DFT results

| crystal | symmetry | case | method | result |
|---|---|---|---|---|
| CV2 | P-3m1 | uniaxial strain ε = +1.2% along [11-20] | MS-B86bl | electronic density of states near the Fermi level (within about 0.2 eV) 0.500 states/eV per atom; average band velocity magnitude at E_F 2.853 10⁵ m/s; strain-induced change in total energy 2.572 meV/atom; uniaxial stress σ (positive in tension) -0.644 GPa |
| VS2 (vanadium sulfide) | R3m | [1-100] axis strained by -3.6%, remaining dimensions unchanged | LDA | electronic density of states near the Fermi level (within about 0.2 eV) 0.950 states/eV per atom; average band velocity magnitude at E_F 2.080 10⁵ m/s; maximum local spin moment 0.000 μ_B |
| MoB | I41/amd | +1.6% biaxial strain in the (100) plane, other dimensions held | r2SCAN+rVV10+SOC | electronic density of states near the Fermi level (within about 0.2 eV) 0.333 states/eV per atom; strain-induced change in total energy 12.33 meV/atom; half-trace of the in-plane stress tensor (compression negative) 11.59 GPa |
| HfAsP | P4/nmm | - | GGA-PBEsol | electronic density of states near the Fermi level (within about 0.2 eV) 0.349 states/eV per atom; Hill shear modulus 58.36 GPa; Hill-averaged Young's modulus 152.6 GPa; elastic stiffness coefficient c11 200.3 GPa; elastic stiffness coefficient c12 101.5 GPa; elastic stiffness coefficient c13 79.36 GPa |